Computed values

Compound  Space group  Method  θ$_{D}$ from the mean sound velocity [K]
NbVMo  P3m1, no. 156  HSE06 hybrid DFT  380.9